First-principles data

We ran r²SCAN on CaFe2Si2 (I4/mmm) and found that its net magnetic moment μ is 0.00 μ_B/atom.
When Ti4C3Bi (R-3m) is calculated with r²SCAN (remark: the magnetic order is undecided), the net magnetic moment μ is 0.00 μ_B/atom.
When benitoite-type BaSi4O9 is calculated with r2SCAN+rVV10, the net magnetic moment μ is 0.00 μ_B/atom.
We ran r²SCAN on Fe4Al3Si (I4/mmm) and found that its net magnetic moment μ is 0.00 μ_B/atom.
When Li2AgF6 (P42/mnm) is calculated with r²SCAN, the net magnetic moment μ is 0.00 μ_B/atom.
When MnSn (P6/mmm) is calculated with r²SCAN, the net magnetic moment μ is 0.00 μ_B/atom.
When Ba2O(OH)2 (C2/m) is calculated with r²SCAN, the net magnetic moment μ is 0.00 μ_B/atom.
We ran r²SCAN on MgNiGe (Pnma) and found that its net magnetic moment μ is 0.00 μ_B/atom.
We ran r²SCAN on In2Nb3S6 (R32) and found that its net magnetic moment μ is 0.00 μ_B/atom.
We ran r²SCAN on Fe2Pt3 (Fdd2) and found that its net magnetic moment μ is 1.54 μ_B/atom.
When LaPt2Si2 (P4/nmm) is calculated with r²SCAN, the net magnetic moment μ is 0.00 μ_B/atom.
When ordered Sr0.2Ca0.8O (C2/m) is calculated with r2SCANh, the net magnetic moment μ is 0.00 μ_B/atom.
When CsNaSe (P4/nmm) is calculated with r2SCAN+rVV10, the net magnetic moment μ is 0.00 μ_B/atom.
We ran r²SCAN on PrRhGe3 (I4mm) (remark: 4f moments left out) and found that its net magnetic moment μ is 0.00 μ_B/atom.
When CaZnF4 (I4_1/a) is calculated with r²SCAN, the net magnetic moment μ is 0.00 μ_B/atom.
When Sc2SnTe (R-3m) is calculated with r²SCAN, the net magnetic moment μ is 0.00 μ_B/atom.
We ran r2SCAN+rVV10 on C2SF6 (P21/m) and found that its net magnetic moment μ is 0.00 μ_B/atom.
We ran r2SCAN+rVV10 on 2H-niobium diselenide (remark: the magnetic order is undecided) and found that its net magnetic moment μ is 0.29 μ_B/atom.
When GdZnGa (P6_3/mmc) is calculated with r²SCAN, the net magnetic moment μ is 2.48 μ_B/atom.
When Ni2V4O9 (C2/c) is calculated with r2SCAN+U+rVV10, the net magnetic moment μ is 0.00 μ_B/atom.
When Rb2Th2Te5 (Cmce) is calculated with r2SCAN+rVV10, the net magnetic moment μ is 0.00 μ_B/atom.
When Zr6CoAl2 (P-62m) is calculated with GGA-PBEsol, the net magnetic moment μ is 0.00 μ_B/atom.
When Mg2Te3O8 (C2/c) is calculated with r²SCAN, the net magnetic moment μ is 0.00 μ_B/atom.
When Gd3CuO6 (R-3) is calculated with r2SCAN+U+rVV10 (remark: the magnetic order is undecided), the net magnetic moment μ is 1.90 μ_B/atom.